Simulation summary

Compound, Space group, Case, Theory, Mean transverse strain [%]
lithium manganese nitride Li₂MnN₂, "P3̄m1, #164", uniaxially strained by -1.5% along [11̄00], r2SCAN, 0.413
LuNi5, P6/mmm, -1% uniaxial strain along [1-100], PBE, 0.291
HfZr2CN2, P3m1, -2.4% uniaxial strain along [0001], PBEsol, 0.618
ordered WS₁.₅Te₀.₅, "P3m1, #156", uniaxially strained by +0.5% along [11̄00], rev-vdW-DF2, -0.090
SnSi2Ge3, P3m1, -1% uniaxial strain along [1-100], PBEsol, 0.206
alpha-quartz-type gallium arsenate, "P3₁21, #152", uniaxially strained by -0.8% along [112̄0], PBEsol, 0.203
tungsten dinitride, "P6₃/mmc, #194", uniaxially strained by -2.4% along [0001], PBE, 0.677
rhombohedral bismuth ferrite, "R3c, #161", uniaxially strained by -1% along [0001], PBEsol, 0.182